La2Cu2SbP in P-6m2; DFT-r2SCAN; density: 6.858 g/cm³; mean distance to the nearest neighbour: 2.695 Å; lattice constant a: 4.231 Å; lattice constant c: 8.710 Å; mean distance from the Cu site to its 3 nearest neighbours: 2.443 Å
Mo3WO6 in R3; DFT-r2SCAN; density: 8.991 g/cm³; mean distance to the nearest neighbour: 2.050 Å; lattice constant a: 4.636 Å; lattice constant c: 16.90 Å; mean distance from Mo to its 6 nearest neighbours: 2.096 Å; mean distance from W to its 6 nearest neighbours: 2.076 Å
AgScO in P4/nmm; DFT-PBEsol; density: 6.105 g/cm³; mean distance to the nearest neighbour: 2.286 Å; lattice constant a: 3.631 Å; lattice constant c: 6.964 Å; mean distance from the Sc site to its 4 nearest neighbours: 2.059 Å
CsRbHfCl2I4 in Cm; DFT-r2SCAN; density: 4.500 g/cm³; mean distance to the nearest neighbour: 2.883 Å; lattice constant a: 13.25 Å; lattice constant b: 8.226 Å; lattice constant c: 6.678 Å; β of the conventional cell: 98.43 °